Calculated properties

Compound & System & Functional & Remark & Result \\
\hline
amorphous oxide of In and Ga in the atomic ratio 1:1 & O atom (bonded to 4 In; to 3 In without the defect; 3.73 Å from the defect) at interstitial H (charge -1; as a hydroxyl; nearest metals Ga at 2.4 Å, In at 2.5 Å, In at 2.6 Å, Ga at 2.6 Å and Ga at 2.8 Å) & LAK on r2SCAN geometries & such values missed their lab check; a learned potential made the glass; it may ionize in a larger cell; metals trap two of the electrons, and in HSE06 such forms are almost never as stable as charge +1; includes a lasting rearrangement of the glass & quadrupole coupling C_Q of ¹⁷O -3.14 MHz \\
amorphous 1:1:2 indium-gallium-zinc oxide & O atom (bonded to 1 In, 1 Ga and 1 Zn; 2.74 Å from the defect) at an O vacancy holding two H (charge 0; as two H on metals; the missing O was bonded to 1 Ga and 2 Zn; nearest metals Ga at 1.9 Å, Zn at 1.9 Å, Zn at 2.1 Å, Zn at 3.1 Å and Ga at 3.3 Å) & r²SCAN & such values missed their lab check; a learned potential made the glass & quadrupole coupling C_Q of ¹⁷O 5.68 MHz; field-gradient asymmetry η 0.82 \\